tetragonal CuY5Te4 (I4/m)
functional: DFT (r2SCAN)
lattice parameter a: 9.650 angstrom
lattice constant c: 6.113 angstrom
ρ_calc: 5.942 g/cm^3
mean nearest-neighbour distance: 2.910 angstrom
shortest interatomic distance: 2.745 angstrom